Simulation summary

According to DFT-r2SCAN, AlCu4Sr2Si3 in P-4m2, tetragonal has a Drude plasma energy ħΩ_p of 5.35 eV, a root mean square (RMS) electron velocity on the Fermi surface of 7.05 ×10⁵ m/s, a λ × ρ0 of 12.6 ×10⁻¹⁶ Ω m², a smallest intraband plasma frequency of 4.83 eV, a largest principal plasma frequency of 5.59 eV and a ρλ product along the best axis of 11.2 ×10⁻¹⁶ Ω m². At the DFT-r2SCAN level, Al3Ta2 in Fdd2, orthorhombic shows a Drude plasma energy ħΩ_p of 3.30 eV, a root mean square (RMS) electron velocity on the Fermi surface of 3.61 ×10⁵ m/s, a λ × ρ0 of 17.3 ×10⁻¹⁶ Ω m², a smallest intraband plasma frequency of 3.14 eV, a largest principal plasma frequency of 3.42 eV and a ρλ product along the best axis of 15.9 ×10⁻¹⁶ Ω m². At the DFT-r2SCAN level, CaLaGe in P-62m shows a Drude plasma energy ħΩ_p of 0.87 eV, a root mean square (RMS) electron velocity on the Fermi surface of 2.13 ×10⁵ m/s, a λ × ρ0 of 156 ×10⁻¹⁶ Ω m², a smallest intraband plasma frequency of 0.78 eV, a largest principal plasma frequency of 0.91 eV and a ρλ product along the best axis of 150 ×10⁻¹⁶ Ω m². According to DFT-r2SCAN, AlPtTh in P-62m, hexagonal has a Drude plasma energy ħΩ_p of 2.72 eV, a root mean square (RMS) electron velocity on the Fermi surface of 4.34 ×10⁵ m/s, a λ × ρ0 of 34.6 ×10⁻¹⁶ Ω m², a smallest intraband plasma frequency of 2.32 eV, a largest principal plasma frequency of 3.38 eV and a ρλ product along the best axis of 23.6 ×10⁻¹⁶ Ω m².